Task: estimate the r2SCAN result for rhombohedral K₂TlAsCl₆ (R3, No. 146) ((112̄0) biaxial strain, ε = +0.8%).
Answer: lowest ω_opt(Γ) (< 0 if imaginary) 39.49 cm-1

Q: What does PBEsol+DMFT give for orthorhombic W₂Nb (Cmmm, No. 65)?
A: The calculated bandgap energy is 0.00 eV.

Q: What does r2SCAN give for orthorhombic LiGaSeS (I2₁2₁2₁, No. 24) ((001) biaxial strain, ε = +0.75%)?
A: The E_strained − E_unstrained is 0.324 meV per atom and the ⟨σ∥⟩ (tension positive) is 0.315 GPa.

Task: estimate the PBEsol result for orthorhombic InGaAl₃N₅ (Imm2, No. 44).
Answer: G_Hill 95.63 GPa, Young's modulus E in the Hill approximation 244.5 GPa, ν_VRH 0.279, estimated Vickers hardness (empirical correlation) 14.44 GPa and longitudinal wave velocity of the polycrystalline aggregate 8.037 km s⁻¹

Task: estimate the PBEsol result for TiNbSi2 (C2/m).
Answer: ΔHf -0.51 eV per atom

Task: estimate the SevenNet-0 (machine-learned potential) result for D03 Fe₃Al ((001) biaxial strain, ε = -1%).
Answer: E_strained − E_unstrained 0.714 meV per atom and ⟨σ∥⟩ (tension positive) -0.945 GPa

Task: estimate the r2SCAN result for rhombohedral SrCd₂As₂O₈ (R3̄, No. 148).
Answer: effective mass of electrons 0.30 m_0

Task: estimate the PBEsol result for cubic CuNbF₆ (Fm3̄m, No. 225).
Answer: mean atomic volume 16.6 Å^3/atom